1. ordered InSe0.75S0.25 (P3m1, #156): r2SCAN+D3(BJ) hole conductivity effective mass (directional harmonic mean) 0.260 m_0, Voigt–Reuss–Hill shear modulus 15.25 GPa, Young's modulus (Voigt–Reuss–Hill average) 38.67 GPa, single-crystal elastic constant C11 71.91 GPa, single-crystal elastic constant C12 23.94 GPa
2. O5SSn2 (C2/m, #12): DFT-r2SCAN formation energy -1.45 eV/atom
3. BeZnO2 (P3m1), -1.5% uniaxial strain along [1-100], other dimensions held: GW (G0W0 from PBE) computed lowest direct bandgap 4.031 eV
4. MoN2Ti (P63/mmc, #194), at 4 GPa: revPBE+SOC density of states within about 0.2 eV of the Fermi energy 0.605 states/eV per atom
5. aktashite (As4Cu6Hg3S12), +1% uniaxial strain along [0001]: DFT-HSE06 computed lowest direct bandgap 1.161 eV
6. ordered In0.75Sc0.25N (R3m, #160): DFT-PBEsol B_0 139 GPa
7. F2Sr (Pnma, #62), +3.6% shear strain between [001] and [010]: mBJ computed lowest direct bandgap 9.925 eV
8. SnGeC14 (Amm2): HSE06@PBE computed lowest direct bandgap 2.879 eV
9. GeSi12Sn (R3m, #160), +0.75% biaxial strain in the (0001) plane: DFT-PBEsol volume per atom 21.3 Å³/atom
10. w-BN (P63mc): DFT-PBE lowest zone-center optical phonon frequency (negative if imaginary) 471.7 cm-1
11. PdCoGeSi (P4mm): DFT-PBEsol magnetization M 0.03 Bohr magnetons per atom
12. rock-salt ScP (Fm-3m), at 8 GPa: DFT-PBE (remark: without LO-TO splitting) highest Γ-point phonon frequency 347 cm-1
13. AuBiSe2 (P3m1), at 4 GPa: DFT-PBE volume per atom 27.8 Å³/atom
14. ordered Ga0.75Al0.25P (Pmm2, #25), +2.25% shear strain between [100] and [010]: PW91 computed lowest direct bandgap 1.646 eV
15. Al3N7Sc4 (R-3m, #166), R-3m order with 29% unlike pairs: MACE-MPA-0 (machine-learned potential) volume per atom 10.2 Å³/atom
16. NW (P63/mmc, #194): DFT-PBEsol density of states within about 0.2 eV of the Fermi energy 0.396 states/eV per atom, average Fermi velocity 8.042 10⁵ m/s
17. AgAlCu2 (R-3m, #166), at 8 GPa: DFT-PBEsol density of states within about 0.2 eV of the Fermi energy 0.267 states/eV per atom
18. GeLiPb (P63/mmc, #194): DFT (LDA) formation energy -0.09 eV/atom
19. TaS2, sheet: revPBE mean in-plane stiffness (2D Young's modulus) 90.20 N/m
20. Cu2O3Sr (Cmmm, #65), -3.6% biaxial strain in the (010) plane, other dimensions held: PET-MAD-S 1.6 (machine-learned potential) strain energy per atom 27.49 meV atom⁻¹, average in-plane stress (tensile positive) -10.26 GPa
21. Ba2CdO6Os (Fm-3m, #225): DFT-PBE formation energy -1.83 eV/atom
22. CsRbSCl6 (P4/nmm): WC formation energy -1.30 eV/atom
23. K2NiO2 (I4/mmm, #139): DFT-PBE computed VBM–CBM gap 0.91 eV
24. Ga2SiTe (P3m1, #156), +2% biaxial strain in the (0001) plane: PBE+D4 lowest zone-center optical phonon frequency (negative if imaginary) 40.91 cm-1
25. Na (P63/mmc, #194): DFT-PBEsol resistivity–mean free path product in the basal plane 13.93 10⁻¹⁶ Ω m², c-axis resistivity scaling figure of merit (ρ_0λ) 13.90 10⁻¹⁶ Ω m², energy relative to bcc -1.71 meV atom⁻¹
26. B2CrMo (I41md, #109): MACE-MPA-0 (machine-learned potential) volume per atom 9.4 Å³/atom
27. AgTa3W4 (Pm, #6), +1% uniaxial strain along [010], other dimensions held: EAM (force field) strain energy per atom 1.964 meV atom⁻¹, uniaxial stress (tension positive) 3.652 GPa
28. BiScSe2Te, 2D sheet: DFT-PBE computed lowest direct bandgap 1.663 eV
29. CaGa2P2 (P63/mmc, #194), +2.4% biaxial strain in the (0001) plane: DFT-PBE lowest zone-center optical phonon frequency (negative if imaginary) 56.00 cm-1
30. ordered Ga0.5Al0.5N (P3m1, #156), +2% uniaxial strain along [0001], other dimensions held: DFT-PBEsol effective mass of electrons 0.23 m_0
31. ordered In0.5Al0.5BN2 (P3m1, #156): PET-OMAD-S (machine-learned potential) Voigt–Reuss–Hill shear modulus 93.67 GPa, Young's modulus (Voigt–Reuss–Hill average) 245.9 GPa, single-crystal elastic constant C11 297.0 GPa, single-crystal elastic constant C12 183.3 GPa, single-crystal elastic constant C13 111.3 GPa, single-crystal elastic constant C33 610.7 GPa
32. LaNaO6Sn2 (I-42m, #121): DFT-PBE computed VBM–CBM gap 1.70 eV